B2 MgTl in Pm-3m, r2SCAN structure by HSE06 -> product ρλ of resistivity and mean free path (constant mean free path) 8.63 ×10⁻¹⁶ Ω m²
MAX-phase niobium gallium carbide, crystal structure from r2SCAN by LAK -> product ρλ of resistivity and mean free path (constant mean free path, along a) 10.6 ×10⁻¹⁶ Ω m², product ρλ of resistivity and mean free path (constant mean free path, along c) 28.7 ×10⁻¹⁶ Ω m², product ρλ of resistivity and mean free path (constant mean free path, from the conductivity's mean over directions) 13.4 ×10⁻¹⁶ Ω m²